crystal & system & method & result \\
\hline
fluorinated monoclinic HfO2(001), with 7.6 bridging F per nm², then modified (O replaced by 2 F: 0.9 per nm²) & recoil ejection of HfF from the surface, kick along the outward normal to the group HfF as a whole with ligands that it shared with its neighbours, which has 5 Hf-O, 1 Hf-F and 1 F-Hf bonds to the surface and whose Hf lies 2.23 Å below the highest atom, 1.06 nm² cell at 0 K, one trajectory after a recoil of 27.05 eV, the departing fragment being the kicked atoms with any ligands that hung on them, less any that have broken away & r2SCAN molecular dynamics & normal-component kinetic energy of the leaving fragment at 10.11 fs 24.66 eV; normal-component kinetic energy of the leaving fragment at 21.42 fs 20.67 eV; normal-component kinetic energy of the leaving fragment at 33.62 fs 17.93 eV; normal-component kinetic energy of the leaving fragment at 45.36 fs 15.96 eV; normal-component kinetic energy of the leaving fragment at 58.73 fs 13.82 eV; normal-component kinetic energy of the leaving fragment at 72.89 fs 11.58 eV \\
initially clean W(110) with 4.7 O atoms added per nm² & recoil ejection of WO from the surface, kick along the outward normal to the group WO as a whole with ligands that it shared with its neighbours, which has 10 W-W, 1 W-O and 2 O-W bonds to the surface and whose W lies 1.15 Å below the highest atom, 0.85 nm² cell at 0 K, one trajectory after a recoil of 16.07 eV, the departing fragment being the kicked atoms with any ligands that hung on them, less any that have broken away & r2SCAN molecular dynamics & normal-component kinetic energy of the leaving fragment at 133.54 fs 2.74 eV; normal-component kinetic energy of the leaving fragment at 166.64 fs 1.53 eV; normal-component kinetic energy of the leaving fragment at 207.06 fs 1.25 eV \\
initially clean Mo(110) with 1.2 S atoms added per nm² & recoil ejection of MoS from the surface, kick along the outward normal to the group MoS as a whole with ligands that it shared with its neighbours, which has 10 Mo-Mo and 3 S-Mo bonds to the surface and whose Mo lies 1.66 Å below the highest atom, 0.84 nm² cell at 0 K, one trajectory after a recoil of 10.77 eV, the departing fragment being the kicked atoms with any ligands that hung on them, less any that have broken away & r2SCAN molecular dynamics & normal-component kinetic energy of the leaving fragment at 173.78 fs 0.54 eV; normal-component kinetic energy of the leaving fragment at 178.03 fs 0.52 eV; normal-component kinetic energy of the leaving fragment at 233.24 fs 0.34 eV \\